r²SCAN+rVV10 predicts that a surface C atom (bonded to 3 H, and to C of the adsorbate; 0.1 Å above the adsorbate-free surface's top heavy atom) beside reacted CO2 (turned into C2H3O2 (with CH3 from the slab, on Si)) on amorphous SiO2 with 4.1 Si-CH3 per nm² (coverage 0.69 per nm²) (remark: one small patch, and a learned potential made the glass; other products may be lower) has a d_C-H of 1.09 angstrom and a C–C bond distance to the adsorbed species of 1.49 angstrom.